Simulation summary

1. vacancy on the Ge site near the interface of SiO2 and relaxed Si0.25Ge0.75 (001), 4.7 Å into the Si0.25Ge0.75 from interface 2, at a site bonded to 3 Ge + 1 Si: HISS (remark: one site in one model; one charge is only metastable; includes a wider rearrangement of the stack; not converged with the cell's size; a broken-symmetry spin state; the same calculation in HSE06 missed its lab check) transition level above valence band of Si0.25Ge0.75 (-2/-3) 1.19 eV